DFT results

HSE06 run on magnesium sesquicarbide (Mg2C3) [#58], P = 3 GPa (remark: doubtful) finished: hole conductivity effective mass (directional harmonic mean) = 1.167 m_e
MGGAC run on C4S6 [#14] finished: hole conductivity effective mass (directional harmonic mean) = 2.043 m_e